With B3LYP-D4/C-PCM, we obtain for the second intermediate in the aqueous oxidation of the Si-C bond of SiF3-CH2SiH3 (a cluster model of SiC or SiCO) by HO2⁻ (3 further explicit waters, etchant at 1 mol/L, multistep oxidation; at this point: adduct) a r(Si–C_leaving) of 1.910 angstrom.
Calculations on the gas-phase TS for protolytic formation of SiHF3 from SiHF2CH3 and HF with release of CH4 (S = 0 pathway) with ωB97X-D3(BJ) yield a breaking silicon–carbon bond distance of 2.06 angstrom, a Mayer bond order (MBO) of the Si–C bond being broken of 0.72, a breaking hydrogen–fluorine bond distance of 1.22 angstrom, a Mayer bond order (MBO) of the H–F bond being broken of 0.36, an incipient Si–F bond distance of 1.90 angstrom and a Mayer bond order of the incipient Si···F bond of 0.58.
With B3LYP-D4/C-PCM, we obtain for the second transition state in the aqueous cleavage of the Si-C bond of SiF3-CH2Cl (a cluster model of a low-k film, as made or after a plasma) by OH⁻ (3 further explicit waters, etchant at 1 mol/L, associative path; at this point: Si-O forms) a r(Si–C_leaving) of 1.908 angstrom, an unsigned wavenumber of the imaginary mode of 67 cm⁻¹, a Si···O distance for the bond being formed of 2.466 angstrom and an angle θ between the incipient bond and the bond to the leaving group (LG) of 174 degrees.
Calculations on the transition state of the gas-phase ligand exchange Si(CH3)3(N(CH3)2) + SiCl(CH3)3 → SiCl(CH3)2(N(CH3)2) + Si(CH3)4 (singlet path, step 1 of 2) with ωB97X-D3(BJ) yield a distance between the Si and C atoms that become bonded in the reaction of 2.31 angstrom and a Mayer bond order of the new Si–C bond made by the reaction of 0.48.
With B3LYP-D4/C-PCM, we obtain for the third transition state in the aqueous cleavage of the Si-C bond of Si(OH)2F-CH3 (a cluster model of a low-k organosilicate) by two HF (3 further explicit waters, etchant at 1 mol/L, its parts already together, associative path; at this point: Si-C breaks and H transfer) a r(Si–C_leaving) of 2.122 angstrom and an unsigned wavenumber of the imaginary mode of 1478 cm⁻¹.
Calculations on the homogeneous gas reaction in which SiH2ClCH3 and AlH3 swap ligands to yield SiH3Cl and AlH2(CH3) with ωB97X-D3(BJ) yield a Si–C bond distance (reacting bond, first reactant) of 1.86 angstrom, a Mayer bond order (MBO) of the reactive Si–C bond in the first reactant of 1.13, a net charge on the Si atom in reactant 1 by Hirshfeld partitioning of 0.35 e, a d(Al–H) of the reacting bond in the second reactant of 1.59 angstrom, an Al–H Mayer bond order in the second reactant (reacting bond) of 0.95 and an Al Hirshfeld charge (reactant 2) of 0.49 e.
With ωB97X-D3(BJ), we obtain for the product complex of the gas-phase reaction Al(CH3CH(CH3)O)(CH3)2 + SiF(OSiH3)3 → Al(CH3CH(CH3)O)(CH3)F + Si(CH3)(OSiH3)3 (singlet; second reactant: a molecular model of a fluoride; surface modeled: silica) a distance between the Si and C atoms that become bonded in the reaction of 1.84 angstrom and a Mayer bond order of the new Si–C bond made by the reaction of 1.22.